Simulation summary

r²SCAN with HSE06 band edges gives a Mg interstitial in MgCaP2O7 [P-1] (in the growth that favours it most) (remark: further charges may be stable) a ΔH_f (E_F = E_VBM + E_g/2) of 2.98 eV.